DFT results

LaTeVO6 [Cc] by r2SCAN -> largest atomic spin magnetic moment 1.790 Bohr magnetons
Gd2S2Se [Pnma] by PBE+U -> largest atomic spin magnetic moment 6.870 Bohr magnetons
MgCd$_{2}$Co$_{3}$O$_{6}$ [P3m1] by PBE -> largest atomic spin magnetic moment 2.575 Bohr magnetons
Sr$_{6}$Mn$_{2}$Rh$_{3}$O$_{15}$ [R32] by PBE+U -> largest atomic spin magnetic moment 3.020 Bohr magnetons
InMnZrF7 [Cmcm] by r2SCAN -> largest atomic spin magnetic moment 4.640 Bohr magnetons
VSnS4 [P3m1], -1.5% biaxial strain in the (0001) plane by LDA+U -> largest atomic spin magnetic moment 1.348 Bohr magnetons
huntite-type LaFe$_{3}$B$_{4}$O$_{12}$, -0.75% biaxial strain in the (0001) plane by PBEsol+U (remark: not the ground state) -> largest atomic spin magnetic moment 4.250 Bohr magnetons
orthorhombic YCrO$_{3}$, -0.5% biaxial strain in the (001) plane by WC (remark: not the ground state) -> largest atomic spin magnetic moment 2.673 Bohr magnetons; vs lab value: unstrained YCrO3 (Pnma): ordered moment = 2.96 μB (for Cr, 4.2 K)